r2SCAN run on a-InGaZnO4 obtained at a quenching rate of 3 K ps⁻¹, In atom (with a share of the trapped electrons; neighbours O at 2.14, 2.19, 2.26 and 2.43 Å; nearest metal Ga at 2.67 Å; 2.54 Å from the defect) at interstitial H (charge -1; as a hydroxyl; nearest metals Ga at 2.4 Å, In at 2.5 Å, Zn at 2.6 Å, In at 2.6 Å and Ga at 3.5 Å) (remark: not checked against measurements; a learned potential made the glass; metals trap two of the electrons, and in HSE06 such forms are almost never as stable as charge +1; includes a lasting rearrangement of the glass; without the cell's charged background, about 0.2 eV higher per unit of positive charge; with the core hole its sign may differ) finished: initial-state In 1s core-level shift (CLS) from the mean In binding energy in the defect-free film = 0.38 eV, initial-state contribution to the In 1s binding energy shift, referenced to the same atom with no defect present = 0.07 eV